- GaAl3P4 in P-43m, Fe on Ga's site, an ordered alloy: r²SCAN with HSE06 band edges (remark: such peaks were too low in GaN; this method missed its lab check on levels) vertical emission energy for radiative hole capture by the -1 state 1.28 eV
- Al8SbAs7 in F-43m, Bi on Al's site, an ordered alloy, on the 16e site with 4 As neighbours at a mean 2.48 Å: r²SCAN with HSE06 band edges (remark: such peaks were too low in GaN) emission maximum assuming radiative electron capture by a center of charge +1 0.77 eV
- Ga3AlP4 in P-43m, W at an interstitial site (W_i), atomically ordered alloy: r²SCAN with HSE06 band edges (remark: a lower state may be missing; such peaks were too low in GaN) emission maximum assuming radiative electron capture by a center of charge +1 1.05 eV
- magnesium aluminum oxide spinel in Fd-3m, W at the Al position (W_Al): r²SCAN with HSE06 band edges (remark: such peaks were too low in GaN) vertical emission energy for radiative hole capture by the 0 state 2.81 eV